DFT results

formula  space group  system  functional  remark  result
ZnOsMnMo  F$\bar{4}$3m  -  DFT-r2SCAN  -  magnetic moment per atom 1.01 Bohr magnetons per atom
ZnHg$_3$Cd$_2$S$_6$  Cm  -  MACE-MPA-0+D3(BJ) (machine-learned potential)  without LO-TO splitting  ω$_{max}$(Γ) 298 cm-1
MgSnS2  P4/mmm  -  DFT (LDA)  -  density of states within about 0.4 eV of the Fermi energy 0.094 states/eV per atom
ScP  P-6m2  -  HSE12  -  density of states within about 0.2 eV of the Fermi energy 0.032 states/eV per atom
CsNaBr2  P4/nmm  -0.75% biaxial strain in the (001) plane  DFT-HSE06  -  length of lattice vector a 5.416 Å; cell length c 10.65 Å; theoretical density 3.357 g cm⁻³; nearest-neighbor distance averaged over all atoms 3.012 Å; minimum first-shell distance around Na 2.796 Å; first-shell Na bond distance (max.) 2.865 Å
GeIBr  C2/m  -  r²SCAN+rVV10  -  calculated lowest direct band-gap energy E$_{dir}$ 2.292 eV
CoFePBr  Pmm2  -  r²SCAN+rVV10  -  mean atomic volume 17.2 Å3/atom
Fe$_6$CN$_2$  P$\bar{3}$1m  under an applied pressure of 15 GPa  DFT-HSE06  -  maximum local spin moment 2.424 μB